La2Cu2GeSn (space group #187); DFT-PBEsol; elastic modulus C44: 48.87 GPa; VRH Poisson's ratio: 0.263; longitudinal sound velocity v_l (polycrystalline): 4.357 km s⁻¹; polycrystalline shear wave velocity: 2.473 km s⁻¹; elastic-constant Debye temperature T_D: 289.1 K
AgAsSnS4 (space group #74); DFT (LDA); mean atomic volume: 21.1 Å^3/atom
CaMg3 (space group #139); DFT-HSE06; density of states within about 0.2 eV of the Fermi energy: 0.516 states/eV per atom
K2CsCl3 (space group #164); DFT-PBEsol (remark: without LO-TO splitting); ω_max(Γ): 175 cm-1
AlB2P2As (space group #119), -1% biaxial strain in the (001) plane; SCAN; strain energy: 2.520 meV/atom; mean in-plane stress (negative in compression): -2.660 GPa
SnCoCd2 (space group #194); PBEsol+DMFT; computed E_gap: 0.00 eV
MgSrSSe (space group #160); DFT-PBEsol (remark: without LO-TO splitting); ω_max(Γ): 265 cm-1
SnBe2SiAs4 (space group #82), -0.8% biaxial strain in the (110) plane; GW (G0W0 from r²SCAN); computed E_gap: 1.32 eV